Simulation summary

Formula & Space group & System & Theory & Remark & Result \\
\hline
cyclo[C(CHCH)CHCHCHCHCH]* → cyclo[C(CCH)CHCHCHCHCH]* + H* on Mo(110) & - & - & non-spin-polarized r²SCAN+rVV10//rev-vdW-DF2 & the same calculation in rev-vdW-DF2 missed its lab check; these minima needn't be the lowest & forward barrier from the local minimum just before the transition state 0.243 eV; reverse barrier from the local minimum just after the transition state 1.222 eV \\
neutral S atom interacting with a neutral Re atom in vacuum & - & lowest electronic state found, relative to the separate atoms & scalar-relativistic CCSD(T) & not checked against measurements & interaction energy (0.4 Å apart) 3270.4 eV; interaction energy (0.45 Å apart) 2308.4 eV; interaction energy (0.5 Å apart) 1657.0 eV; interaction energy (0.6 Å apart) 910.0 eV; interaction energy (0.7 Å apart) 537.8 eV; interaction energy (0.8 Å apart) 329.1 eV \\
N dangling bond (backed by three Ga) near the interface of Si3N4 on the polar faces of GaN & - & 0.9 Å into the GaN from interface 2, the N face, (000-1), of GaN against Si3N4, total charge 0, reaction: N• + H2 → N-H + H & LC-ωPBE & one path at one site in one model; the released atom ends up bonded, not free; an end point may not be fully relaxed; the path dips below its end; not checked against measurements & reaction energy (final less initial state) -0.58 eV \\
m-HfO2(001) on a-SiO2 & - & Si atom (bonded to 4 O at 1.59 to 1.64 Å; 2.2 Å from the defect's centre; 3.0 Å into the amorphous SiO2 from the interface) at interstitial H (charge +1; 2.2 Å into the amorphous SiO2 from the interface) in a stack & PBEsol ΔSCF on HSE06 geometries & atoms' shifts narrowly missed their lab check; one small model of the interface; includes a wider rearrangement of the stack; the frozen core made Si's shifts 12% too large in test molecules & core-level Si 2p binding-energy shift (relative to the mean line inside the amorphous SiO2 without the defect) -0.14 eV; initial-state part of the Si 2p shift (relative to the mean line inside the amorphous SiO2 without the defect) 0.00 eV; final-state (screening) part of the Si 2p shift (relative to the mean line inside the amorphous SiO2 without the defect) -0.14 eV \\
the gas-phase dissociation Ge(iPr)Cl3⁻ → GeCl3 + iPr⁻ & - & - & ωB97M-V//ωB97X-D3(BJ) & not checked against measurements & dissociation energy at 0 K 4.69 eV \\
amorphous In-Ga-Zn oxide (In:Ga:Zn = 10:1:1) & - & In atom (bonded to 5 O; 2.80 Å from the defect) at interstitial H (charge +1; as a hydroxyl; nearest metals In at 2.5 Å, In at 2.6 Å, In at 2.8 Å, In at 2.9 Å and In at 2.9 Å) & r2SCAN & not checked against measurements; a learned potential made the glass; the structure isn't a minimum in HSE06; includes a lasting rearrangement of the glass; without the cell's charged background, about 0.2 eV higher per unit of positive charge; with the core hole its sign may differ & initial-state In 1s binding-energy shift (relative to its element's mean in the defect-free film) 0.01 eV; initial-state In 1s binding-energy shift (relative to the same atom without the defect) 0.09 eV \\
clean α-Al2O3(0001) & - & O atom (bonded to 2 H, and to Al of the surface) of intact adsorbed H2O, coverage 0.73 per nm² & PBEsol ΔSCF on r²SCAN+rVV10 geometries & - & core-level O 1s binding energy (from the vacuum level of the adsorbate-free surface, calibrated to one measured line) 540.90 eV; core-level O 1s binding-energy shift (relative to the substrate's own line) 5.44 eV \\
Cu(P(CH3)3)* → Cu* + P(CH3)3* on Cu(111) & - & - & RPBE//rev-vdW-DF2 & - & activation barrier from the adsorbed reactant 1.05 eV \\
paratellurite (TeO2) & - & Cr_Te & HSE06 & this method missed its lab check & highest stable charge 2 e; lowest stable charge -2 e \\
vacuum-separated HfO2 (100) slab containing 6 cation planes and constructed from the antipolar orthorhombic structure (space group Pbca) & - & indexed on a 10.0 × 5.2 × 5.0 Å cell, with 2 × (O replaced by 2 F) on each face per 26 Å² cell & HSE06 on r²SCAN+rVV10 geometries & this method missed its lab check; the k-mesh can miss a band edge & ionisation energy (from the bulk band edge, mean of both faces) 8.68 eV \\
reduced-density amorphous InGaZnO4 (ρ = 5.24 g cm⁻³) & - & Zn atom (bonded to 4 O; 3.96 Å from the defect) at an O vacancy holding two H (charge 0; as two H on metals; the missing O was bonded to 2 Ga and 1 Zn; nearest metals Ga at 1.7 Å, Ga at 1.9 Å, Zn at 3.4 Å, In at 3.9 Å and Ga at 4.1 Å) & LAK on r²SCAN geometries & such values missed their lab check; a learned potential made the glass & quadrupole coupling C_Q of ⁶⁷Zn 26.8 MHz \\
triclinic ordered GeSe0.75S0.25 & P-1 & Cl_Se, an ordered alloy, on the 2i site with 3 Ge neighbours at a mean 2.56 Å, with the pure elements as reservoirs & HSE06 & not checked against measurements & formation energy with Fermi level in mid gap 0.04 eV; most stable charge with Fermi level in mid gap 1 e; formation energy with Fermi level at valence band top (charge +1) -0.69 eV; formation energy with Fermi level at valence band top (charge -1) 1.85 eV \\
AlHI2* → AlHI* + I* on the Al-terminated Al3Ti(110) surface & - & - & harmonic transition-state theory on rev-vdW-DF2 & this method missed its lab check on barriers & log10 of the forward rate constant in s⁻¹ (200 °C) 9.8; log10 of the forward rate constant in s⁻¹ (300 °C) 10.3; log10 of the forward rate constant in s⁻¹ (400 °C) 10.6; log10 of the backward rate constant in s⁻¹ (300 °C, per site at unit coverages) 12.3; log10 of the reaction probability per collision from the gas (300 °C) 0.0 \\
non-crystalline In–Ga–Zn oxide with [In]:[Ga]:[Zn] = 2:1:2 & - & In atom (bonded to 5 O and 1 H; to 6 O without the defect; 1.81 Å from the defect) at interstitial H (charge -1; as H on metal; nearest metals Zn at 1.7 Å, In at 1.8 Å, In at 2.4 Å, In at 3.1 Å and Zn at 3.6 Å) & HSE06 on r²SCAN geometries & such values missed their lab check, which had only other elements; a learned potential made the glass; usually not the lowest form at this charge & quadrupole coupling C_Q of ¹¹⁵In 177 MHz \\
4H-SiC & P63mc & vacancy of Si next to interstitial O, 4H polytype, charge +1, spin 1/2, on the hexagonal site of Si, about Cs symmetry, nucleus: C with 3 Si at 1.84 Å, with the most spin & r²SCAN on HSE06 geometries & a lower, rearranged state exists & net spin on the atom (in its Voronoi cell) 0.700 electrons \\
Cl at O's lattice site in an m-ZrO2(010) stack between TiN(001) electrodes, excess O 5.5 nm⁻² & - & 10.4 Å from the electrode's outer plane at interface 1, in the monoclinic ZrO2, at a site bonded to 3 Zr, 9.2×10¹³ per cm² & r2SCAN & one site in one model & charge state at the electrode's Fermi level 1 e; number of Bader electrons that the electrode gains from the defect 0.38; Bader charge of the Cl atom -0.69 e; length of the Cl atom's shortest bond, to Zr 2.42 Å \\
gaseous cyclohexene & - & C atom (bonded to H and 2 C; one of 2 alike), isolated molecule & PBEsol ΔSCF on r²SCAN+rVV10 geometries & - & core-level C 1s binding energy (from the vacuum level, calibrated to one measured line) 290.09 eV; core-level C 1s binding-energy shift (relative to C bonded to 4 H in gaseous CH4) -0.75 eV \\
gas-phase reaction Rh(Me-amd)3 + H2 → RhH(Me-amd)2 + HMe-amd & - & Me-amd: N,N'-dimethylacetamidinato & r²SCAN-D4//PBE0-D3(BJ) & not checked against measurements & reaction enthalpy at 298 K 48.3 kJ/mol \\
gas-phase dissociation AuMe3(PMe3)⁻ (in loosely held pieces) → AuMe3⁻ + PMe3 & - & - & ωB97M-V//ωB97X-D3(BJ) & not checked against measurements; the ion is at best metastable; a dipole-bound anion wouldn't show in this basis & dissociation energy at 0 K 0.46 eV \\
the gas-phase dissociation Nb(SH)3⁺ → Nb(SH)2⁺ + SH & - & - & ωB97M-V//ωB97X-D3(BJ) & not checked against measurements & dissociation energy at 0 K 3.41 eV \\
gas-phase reaction BiMe2(CF3) → BiMe2 + CF3 & - & - & a collision-limit estimate on ωB97M(2)//PBE0-D3(BJ) & not checked against measurements & log10 of an upper bound on the high-pressure rate constant in s⁻¹ (200 °C) -6.3; log10 of an upper bound on the high-pressure rate constant in s⁻¹ (300 °C) -2.0; log10 of an upper bound on the high-pressure rate constant in s⁻¹ (400 °C) 1.0 \\
reaction HCl* → Cl* + H* on Si-terminated tetragonal MoSi2(112) precovered with 4.8 Cl per nm² & - & 1.24 nm² cell & RPBE//rev-vdW-DF2 & the surface itself rearranges; the layer rearranges into a higher form than its reference, and a lower one may exist & reverse activation barrier from the separately adsorbed products 1.42 eV; energy of the transition state relative to the gas-phase reactant 1.08 eV; energy of the transition state less that on the clean surface, both relative to the gas 0.78 eV \\
Si & - & substitutional vanadium & HSE06 & - & distance from the V atom to its nearest neighbour, Si (charge 0) 2.47 Å; displacement of the V atom from the lattice site (charge 0) 0.31 Å \\
interstitial O atom in a symmetric Mo(110)/amorphous Al2O3/Mo(110) structure & - & 3.3 Å inside the electrode from interface 1, 8.9×10¹³ per cm² & HSE06 & one site in one model & Bader charge of the O atom -1.32 e \\
the reaction SiCl3I* → SiCl3* + I* on Si-terminated NbSi2(10-12) & - & - & optB88-vdW//rev-vdW-DF2 & not checked against measurements & reaction energy (each species adsorbed separately) -1.34 eV \\
the reaction CH2C(CH2)CH2O* → CH2C(CH2)CHO* + H* on Ru(10-11) & - & - & harmonic transition-state theory on optB88-vdW//rev-vdW-DF2 & the same calculation in rev-vdW-DF2 missed its lab check on barriers; the saddle is mainly another motion than the bond's breaking & log10 of the forward rate constant in s⁻¹ (200 °C) 8.9; log10 of the forward rate constant in s⁻¹ (300 °C) 9.6; log10 of the forward rate constant in s⁻¹ (400 °C) 10.1; log10 of the backward rate constant in s⁻¹ (300 °C, per site at unit coverages) 3.9 \\
gaseous ZrCp(NH2) & - & name: amido(cyclopentadienyl)zirconium & CCSD(T)//ωB97X-D3(BJ) & not checked against measurements & vertical ionization energy 5.83 eV; adiabatic ionization energy 5.80 eV; vertical electron affinity 0.25 eV \\
amorphous indium zinc oxide (1:1 In:Zn) with one O replaced by N & - & at an O site originally bonded to Zn at 1.96 Å, In at 2.02 Å, In at 2.14 Å, Fermi level at the conduction band minimum, against ½N2 and ½O2 & HISS & a learned potential made the glass; not checked against measurements, and a related check on crystals missed; one site in one model & formation energy (charge +1) 5.66 eV; formation energy (charge -1) 4.30 eV \\
gas-phase dissociation As(SiMe3)Cl2⁺ → As(SiMe3)Cl⁺ (rearranged) + Cl & - & - & ωB97M-V//ωB97X-D3(BJ) & not checked against measurements & dissociation energy at 0 K 2.76 eV \\
monoclinic (P21/c) ZrO2 with La on 12.5% of the cation sites and F on 6.25% of the anion sites & - & stress-free, one quasi-random Zr28La4O60F4 cell & HSE06 on r²SCAN+rVV10 geometries & not checked against measurements & highest filled level relative to the polar Pca21 phase's (aligned at the anions) -0.03 eV; lowest empty level relative to the polar Pca21 phase's (aligned at the anions) -0.02 eV \\
Hf0.5Zr0.5O2:Mg (9.38 cat%) in the monoclinic P21/c phase with compensating V_O on 4.69% of sites & - & stress-free, one quasi-random Zr15Hf14Mg3O61 cell & r²SCAN+rVV10 & - & mean static permittivity (at fixed strain) 17.4; lowest principal static permittivity (at fixed strain) 15.3; middle principal static permittivity (at fixed strain) 18.1; highest principal static permittivity (at fixed strain) 18.8 \\
H-precovered GaN(0001), reaction site excepted & - & reaction CH3* + H* → CH4(g) (recombinative desorption) at two neighbouring top atoms (Al-CH3 and Ga-H), H on three top atoms in four, 1.05 nm² cell & r²SCAN+rVV10 & - & zero-point correction to the activation barrier -0.07 eV; zero-point correction to the reaction energy (to the separated products) 0.02 eV \\